Simulation summary

- InSiS$_3$ [C2/m], atomically thin sheet, 1 layer: r2SCAN+D3(BJ) cleaving energy 0.29 J/m^2